EAM (force field) gives hcp rhenium (+1.6% uniaxial strain along [1-100]) an elastic strain energy of 5.177 meV/atom and a uniaxial stress (tension positive) of 7.117 GPa.

PBEsol predicts that Mg2CuCd [Fm-3m] has a N(E) within ~0.2 eV of EF of 0.284 states/eV per atom, a Fermi-surface average of vF of 12.14 10⁵ m/s, a G_VRH of 23.95 GPa, a Hill Young's modulus EH of 63.86 GPa, an elastic tensor component C11 of 72.91 GPa and an elastic tensor component C12 of 59.26 GPa.

PBEsol gives Fe2Mn [I4/mmm] (remark: doubtful) a heat of formation of 0.01 eV/atom.

PBEsol predicts that VMoN2 (vanadium molybdenum nitride) [#25] has a N(E) within ~0.2 eV of EF of 0.471 states/eV per atom and a Fermi-surface average of vF of 3.914 10⁵ m/s.